{"formula": "am-SiO2 with a surface OH concentration of 4.1 per nm²", "case": "Sn atom (in C4H12N2Sn; bonded to 2 N, and to 2 O of the surface) of the adsorbed product of the step O-H* + O-Sn(NMe2)3* → (O)2Sn(NMe2)2* + HNMe2 (earlier: Sn(NMe2)4 binds at O-H and loses NMe2 as HNMe2), coverage 0.69 per nm²", "xc": "HSE06 ΔSCF on r2SCAN+rVV10 geometries", "remark": "its lab check passed, but had no case like this; one small patch, and a learned potential made the glass; the surface is metastable, as it has a lower form; its calibration, in a metal, may not carry over; the product may have lower forms", "binding energy Eb of the tin 3d5/2 level with respect to the vacuum level of the surface without adsorbates (calibrated to one measured line) [eV]": 493.39}